First-principles data

orthorhombic RuPd2Ni3Si3 (Amm2, No. 38), -1.5% biaxial strain in the (001) plane
functional: SevenNet-l3i5 (machine-learned potential)
energy relative to the unstrained cell: 3.795 meV/atom
mean in-plane stress, positive in tension: -3.249 GPa